Computed values

## Sr2HgAsSb (space group Cmc21), (100) surface, 6.9 Å film
TASK results
ionization energy: 3.8 eV

## Pb2Cd2S3Te (space group P1), point defect Cd_Pb^0 (next to 5 S and 1 Te), 32-atom simulation cell
MN12-SX results
calculated widest gap near the Fermi level: 1.475 eV
calculated gap between filled and empty levels: 1.475 eV

## CrRh2 (space group I4/mmm)
DFT-PBEsol results
lowest optical phonon at the zone centre (negative if imaginary): 135.0 cm⁻¹

## KNaTa2O6 (space group Amm2)
HISS results
remark: doubtful
calculated widest gap near the Fermi level: 4.454 eV
calculated gap between filled and empty levels: 4.454 eV

## Mn2SnS6 (space group C2/m), nanosheet, 2-layer-thick film
HISS results
ionization energy: 6.7 eV

## BaSr2In3 (space group P4/mmm), (110) slab, 8.6 Å thick film
DFT-PBEsol results
density of states within about 0.2 eV of the Fermi level: 0.897 states/eV per atom

## NbInS2 (space group P-6m2)
DFT (r2SCAN) results
lattice constant a: 3.328 Å
lattice constant c: 8.714 Å
density: 5.400 g/cm³
mean distance to the nearest neighbour: 2.554 Å
shortest distance between two atoms: 2.472 Å

## NbGaF6 (space group R-3), vanadium substituting for Nb, site fraction 1/4
hybrid DFT (HSE06) results
remark: doubtful
calculated widest gap near the Fermi level: 2.601 eV

## NaOsF6 (space group C2)
DFT-PBEsol results
volume: 15 Å³/atom

## Sr3InO (space group Pmma), point defect V_In^0, 30-atom supercell, referenced to the pure elements
r²SCAN+D3(BJ) results
remark: doubtful: it includes the strain energy of another functional's geometry
defect formation energy: 1.5 eV

## HfZrTa2Si2, (100) film, about 8 Å thick, with Mo for the outermost Ta
hybrid DFT (HSE06) results
net moment: 0.2 μB/atom

## CaWO4 (space group C2/c), point defect Lu_Ca, site fraction 1/4
r²SCAN+D3(BJ)-ATM results
substitution energy: 0.4 eV